Computed values

## bare HfO2(-111) in the monoclinic phase, reaction ZnEt2 → ZnEt* + Et* (dissociative adsorption), calculated in a cell of 1.31 square nanometers
r2SCAN+rVV10 results
saddle-point distance R(Zn···O) of the bond formed in the reaction: 1.83 angstrom
saddle-point distance R(C···Hf) of the bond formed in the reaction: 2.32 angstrom
TS bond length of the scissile Zn-C bond: 2.79 angstrom